r2SCAN+rVV10 run on amorphous SiO2 with 4.1 OH per nm², reaction O-H* + SiHCl3 → O-SiHCl2* + HCl, 1.45 nm² cell (remark: this method missed its lab check on barriers; one patch of a glass that a learned potential made; the reference surface relaxed to a lower form; the slab has a lower form) finished: TS energy relative to separated reactants = 0.16 eV
r2SCAN+rVV10 run on clean Ru(0001) surface, reaction AlMe3 → AlMe2* + Me* (AlMe3 = trimethylaluminium) at a full inhibitor layer of acetic acid (bound by AcOH → C2H3O2* + ½ H2; 7.6 per nm²), less one molecule per cell,, 1.57 nm² supercell (remark: not checked against measurements; the top may be a constrained point on the way into the layer) finished: TS energy relative to separated reactants = -0.54 eV